Computed values

| compound | space group | system | functional | remark | result |
|---|---|---|---|---|---|
| Ga$_{2}$ZnTi | P4/mmm | +0.5% axial strain in the [001] direction | PET-OMat-S (machine-learned potential) | - | strain energy 0.181 meV per atom; uniaxial normal stress (compression negative) 0.759 GPa |
| Ni$_{4}$SiGe$_{3}$ | Pm | +2% (100) biaxial strain | PBEsol | doubtful | strain energy 6.952 meV per atom |